Relaxed structures from a DFT study of the Ir adatom on fcc Ir(210)

They can include metastable forms and reference structures, such as a clean host or a free molecule. Learned potentials proposed many of the starting structures, and made any amorphous part.

A slab (Ir89), relaxed in r2SCAN with the first 32 atoms held:
89
Lattice="7.69 -8.5976 0 7.69 8.5976 0 0 0 24" pbc="T T F"
Ir 5.767 -4.299 6.5
Ir 9.613 -4.299 6.5
Ir 0 0 6.5
Ir 3.845 0 6.5
Ir 7.69 0 6.5
Ir 11.535 0 6.5
Ir 5.767 4.299 6.5
Ir 9.613 4.299 6.5
Ir 7.69 -6.018 7.36
Ir 1.923 -1.72 7.36
Ir 5.767 -1.719 7.36
Ir 9.613 -1.72 7.36
Ir 13.457 -1.719 7.36
Ir 3.845 2.579 7.36
Ir 7.69 2.579 7.36
Ir 11.535 2.579 7.36
Ir 3.845 -3.439 8.22
Ir 7.69 -3.439 8.22
Ir 11.535 -3.439 8.22
Ir 1.923 0.86 8.22
Ir 5.767 0.86 8.22
Ir 9.613 0.86 8.22
Ir 13.457 0.86 8.22
Ir 7.69 5.159 8.22
Ir 5.767 -5.159 9.079
Ir 9.612 -5.159 9.079
Ir 3.845 -0.86 9.079
Ir 7.69 -0.86 9.079
Ir 11.535 -0.86 9.079
Ir 5.767 3.439 9.079
Ir 9.613 3.439 9.079
Ir 7.69 7.738 9.079
Ir 7.689 -6.896 9.921
Ir 5.769 -2.594 9.923
Ir 9.614 -2.592 9.906
Ir 3.845 1.709 9.917
Ir 7.69 1.702 9.921
Ir 11.535 1.706 9.919
Ir 5.766 6.006 9.906
Ir 9.611 6.004 9.923
Ir 3.845 -4.29 10.793
Ir 7.684 -4.291 10.786
Ir 11.535 -4.286 10.784
Ir 1.925 0.01 10.787
Ir 5.765 0.01 10.787
Ir 9.619 0.004 10.779
Ir 13.451 0.004 10.78
Ir 7.696 4.306 10.786
Ir 5.769 -5.986 11.608
Ir 9.607 -5.989 11.616
Ir 3.845 -1.686 11.614
Ir 7.697 -1.691 11.619
Ir 11.535 -1.685 11.62
Ir 5.773 2.609 11.616
Ir 9.611 2.612 11.608
Ir 7.683 6.907 11.619
Ir 7.689 -7.698 12.484
Ir 5.772 -3.397 12.498
Ir 9.607 -3.388 12.47
Ir 3.845 0.894 12.464
Ir 7.691 0.9 12.484
Ir 11.535 0.897 12.481
Ir 5.773 5.21 12.47
Ir 9.608 5.2 12.498
Ir 3.845 3.474 13.294
Ir 7.688 -5.159 13.408
Ir 1.943 -0.86 13.391
Ir 5.747 -0.86 13.391
Ir 9.6 -0.865 13.405
Ir 13.47 -0.866 13.406
Ir 7.692 3.438 13.408
Ir 11.535 3.421 13.394
Ir 3.845 -2.57 14.173
Ir 7.705 -2.587 14.18
Ir 11.535 -2.547 14.176
Ir 1.865 1.72 14.249
Ir 5.825 1.72 14.249
Ir 9.615 1.725 14.165
Ir 13.455 1.725 14.165
Ir 7.675 6.011 14.18
Ir 5.758 -4.3 14.91
Ir 9.656 -4.319 14.92
Ir 3.845 0.05 14.936
Ir 7.684 -0.012 14.899
Ir 11.535 0.001 14.897
Ir 5.724 4.278 14.92
Ir 9.622 4.298 14.91
Ir 7.696 8.586 14.899
Ir 3.845 2.573 15.682

A slab (Ir89), relaxed in r2SCAN with the first 32 atoms held:
89
Lattice="7.69 -8.5976 0 7.69 8.5976 0 0 0 24" pbc="T T F"
Ir 5.767 -4.299 6.5
Ir 9.613 -4.299 6.5
Ir 0 0 6.5
Ir 3.845 0 6.5
Ir 7.69 0 6.5
Ir 11.535 0 6.5
Ir 5.767 4.299 6.5
Ir 9.613 4.299 6.5
Ir 7.69 -6.018 7.36
Ir 1.923 -1.72 7.36
Ir 5.767 -1.719 7.36
Ir 9.613 -1.72 7.36
Ir 13.457 -1.719 7.36
Ir 3.845 2.579 7.36
Ir 7.69 2.579 7.36
Ir 11.535 2.579 7.36
Ir 3.845 -3.439 8.22
Ir 7.69 -3.439 8.22
Ir 11.535 -3.439 8.22
Ir 1.923 0.86 8.22
Ir 5.767 0.86 8.22
Ir 9.613 0.86 8.22
Ir 13.457 0.86 8.22
Ir 7.69 5.159 8.22
Ir 5.767 -5.159 9.079
Ir 9.612 -5.159 9.079
Ir 3.845 -0.86 9.079
Ir 7.69 -0.86 9.079
Ir 11.535 -0.86 9.079
Ir 5.767 3.439 9.079
Ir 9.613 3.439 9.079
Ir 7.69 7.738 9.079
Ir 7.686 -6.888 9.905
Ir 5.77 -2.594 9.927
Ir 9.614 -2.592 9.919
Ir 3.845 1.7 9.914
Ir 7.696 1.704 9.922
Ir 11.532 1.702 9.929
Ir 5.771 6.012 9.893
Ir 9.608 6.002 9.922
Ir 3.856 -4.297 10.78
Ir 7.686 -4.297 10.795
Ir 11.541 -4.289 10.765
Ir 1.92 0.005 10.779
Ir 5.77 0.01 10.791
Ir 9.615 0.004 10.784
Ir 13.464 0.006 10.797
Ir 7.692 4.316 10.808
Ir 5.77 -5.994 11.611
Ir 9.607 -5.989 11.601
Ir 3.845 -1.688 11.604
Ir 7.691 -1.681 11.62
Ir 11.536 -1.687 11.614
Ir 5.771 2.604 11.626
Ir 9.619 2.608 11.624
Ir 7.7 6.901 11.627
Ir 5.761 5.21 12.416
Ir 7.689 -7.703 12.48
Ir 5.761 -3.4 12.499
Ir 9.604 -3.395 12.481
Ir 3.813 0.858 12.496
Ir 7.689 0.918 12.506
Ir 11.555 0.882 12.497
Ir 9.627 5.185 12.467
Ir 3.822 3.438 13.226
Ir 1.91 -0.886 13.362
Ir 5.755 -0.863 13.422
Ir 9.615 -0.898 13.399
Ir 13.499 -0.887 13.418
Ir 11.535 3.433 13.413
Ir 7.655 3.45 13.412
Ir 7.712 -5.154 13.453
Ir 3.828 -2.578 14.18
Ir 7.701 -2.586 14.172
Ir 11.59 -2.588 14.215
Ir 1.921 1.748 14.185
Ir 5.755 1.718 14.208
Ir 9.616 1.707 14.179
Ir 13.454 1.725 14.192
Ir 6.477 5.391 14.842
Ir 5.763 -4.305 14.911
Ir 9.751 -4.321 14.916
Ir 3.821 0.012 14.94
Ir 7.689 -0.005 14.909
Ir 11.52 0.015 14.914
Ir 9.6 4.252 14.88
Ir 7.745 -8.433 14.957
Ir 8.572 6.472 15.342
Ir 4.777 3.727 15.471

A slab (Ir89), relaxed in r2SCAN with the first 32 atoms held:
89
Lattice="7.69 -8.5976 0 7.69 8.5976 0 0 0 24" pbc="T T F"
Ir 5.767 -4.299 6.5
Ir 9.613 -4.299 6.5
Ir 0 0 6.5
Ir 3.845 0 6.5
Ir 7.69 0 6.5
Ir 11.535 0 6.5
Ir 5.767 4.299 6.5
Ir 9.613 4.299 6.5
Ir 7.69 -6.018 7.36
Ir 1.923 -1.72 7.36
Ir 5.767 -1.719 7.36
Ir 9.613 -1.72 7.36
Ir 13.457 -1.719 7.36
Ir 3.845 2.579 7.36
Ir 7.69 2.579 7.36
Ir 11.535 2.579 7.36
Ir 3.845 -3.439 8.22
Ir 7.69 -3.439 8.22
Ir 11.535 -3.439 8.22
Ir 1.923 0.86 8.22
Ir 5.767 0.86 8.22
Ir 9.613 0.86 8.22
Ir 13.457 0.86 8.22
Ir 7.69 5.159 8.22
Ir 5.767 -5.159 9.079
Ir 9.612 -5.159 9.079
Ir 3.845 -0.86 9.079
Ir 7.69 -0.86 9.079
Ir 11.535 -0.86 9.079
Ir 5.767 3.439 9.079
Ir 9.613 3.439 9.079
Ir 7.69 7.738 9.079
Ir 7.686 -6.895 9.919
Ir 5.767 -2.596 9.927
Ir 9.617 -2.595 9.915
Ir 3.845 1.703 9.914
Ir 7.69 1.703 9.914
Ir 11.539 1.703 9.919
Ir 5.767 6.009 9.896
Ir 9.607 6.003 9.915
Ir 3.845 -4.292 10.794
Ir 7.69 -4.292 10.794
Ir 11.529 -4.289 10.775
Ir 1.92 0.002 10.779
Ir 5.767 0.015 10.797
Ir 9.615 0.002 10.779
Ir 13.457 -0.002 10.78
Ir 7.696 4.309 10.775
Ir 5.767 -5.978 11.613
Ir 9.608 -5.992 11.598
Ir 3.829 -1.704 11.626
Ir 7.705 -1.704 11.626
Ir 11.539 -1.695 11.634
Ir 5.767 2.592 11.623
Ir 9.617 2.605 11.598
Ir 7.686 6.903 11.634
Ir 7.693 -7.699 12.482
Ir 5.767 -3.398 12.504
Ir 9.619 -3.395 12.506
Ir 3.858 0.885 12.463
Ir 7.677 0.885 12.463
Ir 11.531 0.899 12.482
Ir 5.767 5.191 12.472
Ir 9.606 5.202 12.506
Ir 3.874 3.444 13.284
Ir 7.661 3.443 13.284
Ir 7.708 -5.185 13.417
Ir 1.971 -0.859 13.427
Ir 9.564 -0.859 13.428
Ir 13.457 -0.862 13.398
Ir 5.767 -0.843 13.397
Ir 11.517 3.412 13.417
Ir 3.843 -2.599 14.181
Ir 7.692 -2.599 14.181
Ir 11.558 -2.571 14.195
Ir 1.932 1.712 14.209
Ir 9.603 1.712 14.21
Ir 13.457 1.723 14.165
Ir 7.667 6.027 14.195
Ir 9.687 -4.351 14.929
Ir 5.768 -4.302 14.912
Ir 11.526 -0.027 14.887
Ir 3.922 0.092 14.89
Ir 7.612 0.093 14.889
Ir 5.768 4.166 14.91
Ir 9.537 4.247 14.929
Ir 7.699 8.57 14.887
Ir 4 2.53 15.625
Ir 7.535 2.53 15.625
